crystal	space group	case	functional	remark	result
Ca3Pb2Bi2O12	R-3, #148	-	r2SCAN+rVV10	-	energy above the convex hull of competing phases 18 meV/atom
In3SnCl5	Pc, #7	-	r2SCAN+rVV10	-	ρ 3.88 g cm⁻³; energy above the convex hull of competing phases 78 meV/atom; atomization energy per atom 3.02 eV atom⁻¹
Sc4C2PI	P-6m2, #187	-	r2SCAN+rVV10, with faces that a learned potential relaxed and DFT didn't	-	energy of formation of a 5 nm nanocrystal based on surface slabs optimised with an ML potential instead of DFT -0.890 eV atom⁻¹
AcRuGa2	Cmcm, #63	-	r2SCAN	-	V/N 21.4 Å^3/atom
zinc-doped GaSe with a dopant concentration of 10^19 cm⁻³, grown at 900 °C with anion share 1 and a hydrogen partial pressure of 10^0 bar	-	-	VASP (PBEsol with hybrid band edges)	in holes, at the solubility limit	base-10 logarithm of the doping limit per cm³ 15.69
Ba5Si3	I4/mcm, #140	-	PBE	-	net magnetic moment μ 0.00 Bohr magnetons per atom
La3Ge	Pm-3m	(110) surface	PBE	-	γ_surf 0.65 J/m^2
antifluorite sodium sulphide	-	-	r2SCAN	-	single-particle level of the hole polaron measured from the VBM 1.41 eV; STH binding energy 0.33 eV
ZrO2: monoclinic ZrO2 with 2 C and 1 Y added, and 1 Zr removed, in charge state −1, structure 0c5823	-	-	r2SCAN	-	energy relative to the starting structure -4.16 eV
TiB	Pnma	-	r2SCAN	-	net magnetic moment μ 0.00 Bohr magnetons per atom
Hf5Pt4Sb	Pmmn, #59	(001) surface plane	r2SCAN+rVV10	-	γ_surf 0.49 J/m^2
Rb3GaAs2	Ibam, #72	-	r2SCAN	-	ρ 3.78 g cm⁻³; energy above the convex hull of competing phases 5 meV/atom; atomization energy per atom 2.37 eV atom⁻¹